Computed values

DFT (r2SCAN) predicts that Mg$_2$Mn$_5$Se$_2$Te$_5$ (R3m) (remark: not the ground state) has a magnetization M of 1.79 μB per atom.
v2-sregTM gives CaNi4O8 (R-3m) a magnetization M of 0.15 μB per atom.
hybrid DFT (HSE06) predicts that stannite-type CuMn2InSe4 (I-42m) (-2.25% biaxial strain in the (001) plane, other dimensions held) has a magnetization M of 0.00 μB per atom.
MN15-L gives MnTe (Cmc2$_1$) a magnetization M of 0.00 μB per atom.